* ordered Sc0.125Al0.875N (Cm, No. 8), Zn_Sc, atomically ordered alloy: HSE06 (remark: this charge state isn't settled) shortest Zn–N bond length, q = +1 1.90 Å, Zn off-site displacement, q = +1 0.09 Å